{"formula": "crystalline Zr3Tc on top of amorphous Al2O3, interfacial oxygen 4.5 nm⁻²", "xc": "DFT-r2SCAN", "remark": "a learned potential made the glass", "work function of the metal surface exposed by separating the interface [eV]": 3.379, "unrelaxed work of separation [J/m^2]": 3.033}
{"formula": "largely disordered AlSr on amorphous HfO2 with 7 O/nm² between them", "xc": "DFT-r2SCAN", "remark": "a learned potential made the glass", "work function of the metal surface exposed by separating the interface [eV]": 3.167}
{"formula": "Mo3Al on top of amorphous ZrO2", "xc": "DFT-r2SCAN", "remark": "a learned potential made the glass", "work function of the metal surface exposed by separating the interface [eV]": 4.095, "unrelaxed work of separation [J/m^2]": 2.457}
{"formula": "W3Ga on amorphous Al2O3", "xc": "DFT-r2SCAN", "remark": "a learned potential made the glass", "work function of the metal surface exposed by separating the interface [eV]": 4.324, "unrelaxed work of separation [J/m^2]": 1.356}
{"formula": "La3Ru on top of amorphous Al2O3", "xc": "DFT-r2SCAN", "remark": "a learned potential made the glass", "work function of the metal surface exposed by separating the interface [eV]": 2.577}
{"formula": "crystalline Ni3Ti on top of amorphous HfO2", "xc": "DFT-r2SCAN", "remark": "a learned potential made the glass", "work function of the metal surface exposed by separating the interface [eV]": 4.146, "unrelaxed work of separation [J/m^2]": 3.283}
{"formula": "Nb3Pt on amorphous HfSiO4", "xc": "DFT-r2SCAN", "remark": "a learned potential made the glass", "work function of the metal surface exposed by separating the interface [eV]": 3.931, "unrelaxed work of separation [J/m^2]": 1.762}
{"formula": "crystalline Zr3AlC4 on top of amorphous ZrO2, interfacial oxygen 7 nm⁻²", "xc": "DFT-r2SCAN", "remark": "a learned potential made the glass", "work function of the metal surface exposed by separating the interface [eV]": 5.091}
{"formula": "crystalline MoNbC2 on top of amorphous ZrO2, interfacial oxygen 2 nm⁻²", "xc": "DFT-r2SCAN", "remark": "a learned potential made the glass", "work function of the metal surface exposed by separating the interface [eV]": 4.931, "unrelaxed work of separation [J/m^2]": 2.845}
{"formula": "largely disordered Ca on amorphous Al2O3", "xc": "DFT-r2SCAN", "remark": "a learned potential made the glass", "work function of the metal surface exposed by separating the interface [eV]": 2.840, "unrelaxed work of separation [J/m^2]": 2.900}
{"formula": "NbRu on top of amorphous ZrO2", "xc": "DFT-r2SCAN", "remark": "a learned potential made the glass", "work function of the metal surface exposed by separating the interface [eV]": 4.037, "unrelaxed work of separation [J/m^2]": 3.122}
{"formula": "crystalline Ta3WN4 on top of amorphous Al2O3, interfacial oxygen 7 nm⁻²", "xc": "DFT-r2SCAN", "remark": "a learned potential made the glass", "work function of the metal surface exposed by separating the interface [eV]": 6.260}
{"formula": "crystalline Ti3VN4 on amorphous HfO2 with 2 O/nm² between them", "xc": "DFT-r2SCAN", "remark": "a learned potential made the glass", "work function of the metal surface exposed by separating the interface [eV]": 4.541, "unrelaxed work of separation [J/m^2]": 3.063}
{"formula": "crystalline CuW on top of amorphous HfSiO4, interfacial oxygen 7 nm⁻²", "xc": "DFT-r2SCAN", "remark": "a learned potential made the glass", "work function of the metal surface exposed by separating the interface [eV]": 5.407, "unrelaxed work of separation [J/m^2]": 1.215}
{"formula": "crystalline Nb3Al on top of amorphous HfO2, interfacial oxygen 7 nm⁻²", "xc": "DFT-r2SCAN", "remark": "a learned potential made the glass", "work function of the metal surface exposed by separating the interface [eV]": 4.953, "unrelaxed work of separation [J/m^2]": 3.200}
{"formula": "largely disordered LuPt on top of amorphous Al2O3", "xc": "DFT-r2SCAN", "remark": "a learned potential made the glass", "work function of the metal surface exposed by separating the interface [eV]": 3.128, "unrelaxed work of separation [J/m^2]": 3.444}
{"formula": "largely disordered Sr3Cd on amorphous Al2O3", "xc": "DFT-r2SCAN", "remark": "a learned potential made the glass", "work function of the metal surface exposed by separating the interface [eV]": 2.624, "unrelaxed work of separation [J/m^2]": 2.936}
{"formula": "MnTa on amorphous ZrO2", "xc": "DFT-r2SCAN", "remark": "a learned potential made the glass", "work function of the metal surface exposed by separating the interface [eV]": 4.049, "unrelaxed work of separation [J/m^2]": 3.563}
{"formula": "Cu3Au on top of amorphous HfSiO4", "xc": "DFT-r2SCAN", "remark": "a learned potential made the glass", "work function of the metal surface exposed by separating the interface [eV]": 4.451, "unrelaxed work of separation [J/m^2]": 0.571}
{"formula": "largely disordered Sc3Nb on top of amorphous Al2O3, interfacial oxygen 2 nm⁻²", "xc": "DFT-r2SCAN", "remark": "a learned potential made the glass", "work function of the metal surface exposed by separating the interface [eV]": 3.159, "unrelaxed work of separation [J/m^2]": 4.529}
{"formula": "AuRu on amorphous HfO2", "xc": "DFT-r2SCAN", "remark": "a learned potential made the glass", "work function of the metal surface exposed by separating the interface [eV]": 4.864, "unrelaxed work of separation [J/m^2]": 0.593}
{"formula": "crystalline Ni3Al on top of amorphous ZrO2", "xc": "DFT-r2SCAN", "remark": "a learned potential made the glass", "work function of the metal surface exposed by separating the interface [eV]": 4.679, "unrelaxed work of separation [J/m^2]": 2.009}
{"formula": "crystalline WZrC2 on top of amorphous ZrO2, interfacial oxygen 2 nm⁻²", "xc": "DFT-r2SCAN", "remark": "a learned potential made the glass", "work function of the metal surface exposed by separating the interface [eV]": 5.084, "unrelaxed work of separation [J/m^2]": 3.644}
{"formula": "Mo3Zr on amorphous Al2O3", "xc": "DFT-r2SCAN", "remark": "a learned potential made the glass", "work function of the metal surface exposed by separating the interface [eV]": 3.570, "unrelaxed work of separation [J/m^2]": 2.663}